r²SCAN gives In4N2PSb in Cm, monoclinic (+2% biaxial strain in the (001) plane, other dimensions held) an average nearest-neighbour interatomic distance of 2.327 Å, a minimum first-shell distance around Sb of 2.734 Å and a distance from antimony to the furthest atom in its first coordination sphere of 2.872 Å.
PBE gives InP (+3.6% shear strain between [110] and [001]) an average nearest-neighbour interatomic distance of 2.565 Å, a minimum first-shell distance around P of 2.565 Å and a distance from phosphorus to the furthest atom in its first coordination sphere of 2.597 Å.
PBEsol predicts that LaAlO3 in Imma, orthorhombic (+2.25% shear strain between [100] and [010]) has an average nearest-neighbour interatomic distance of 2.013 Å, a minimum first-shell distance around O of 1.897 Å and a distance from oxygen to the furthest atom in its first coordination sphere of 1.904 Å.
PBEsol gives Sc3AlC in Pm-3m, cubic (on the lattice of Ti3AlC) an average nearest-neighbour interatomic distance of 2.242 Å and an average distance from the Sc site to its 2 nearest neighbors of 2.071 Å.
r²SCAN predicts that ordered Cd0.5Zn0.5S0.5Se0.5 in P3m1, trigonal (+3% biaxial strain in the (11-20) plane, other dimensions held) has an average nearest-neighbour interatomic distance of 2.487 Å, a minimum first-shell distance around Cd of 2.567 Å and a distance from cadmium to the furthest atom in its first coordination sphere of 2.712 Å.
PBE predicts that a sheet of ScVTe10 (+0.8% biaxial strain in its plane) has an average nearest-neighbour interatomic distance of 2.856 Å, a height difference Δz between the highest and lowest atoms of 5.381 Å, a minimum first-shell distance around V of 2.841 Å and a distance from vanadium to the furthest atom in its first coordination sphere of 2.859 Å.
PBEsol gives LiInW2O8 in C2/c, monoclinic (+1.5% shear strain between [100] and [010]) an average nearest-neighbour interatomic distance of 1.887 Å, a minimum first-shell distance around W of 1.794 Å and a distance from tungsten to the furthest atom in its first coordination sphere of 2.184 Å.
PBE gives In2Ga3AlN6 in Pm, monoclinic (+1.5% biaxial strain in the (001) plane, other dimensions held) an average nearest-neighbour interatomic distance of 1.993 Å, a minimum first-shell distance around In of 2.123 Å and a distance from indium to the furthest atom in its first coordination sphere of 2.204 Å.
PBE gives HfCoNi2Si4 in Pm (+1.6% uniaxial strain along [100], other dimensions held) an average nearest-neighbour interatomic distance of 2.361 Å, a minimum first-shell distance around Hf of 2.736 Å and a distance from hafnium to the furthest atom in its first coordination sphere of 3.448 Å.
PBE gives a 2D sheet of WMo2S6 (+3.6% biaxial strain in its plane) an average nearest-neighbour interatomic distance of 2.439 Å, a height difference Δz between the highest and lowest atoms of 3.057 Å, a minimum first-shell distance around S of 2.438 Å and a distance from sulfur to the furthest atom in its first coordination sphere of 2.445 Å.
PBEsol predicts that NbHg6 in Fm-3m, cubic (on the lattice of CrHg6) has an average nearest-neighbour interatomic distance of 3.036 Å and an average distance from the Nb site to its 12 nearest neighbors of 3.036 Å.
PBEsol predicts that a 2D sheet of Sr3SO6 has an average nearest-neighbour interatomic distance of 1.883 Å, a height difference Δz between the highest and lowest atoms of 6.096 Å, an a-axis lattice constant of 6.111 Å, a cell length b of 7.234 Å and a mean radius of the first coordination shell around the strontium site of 2.466 Å.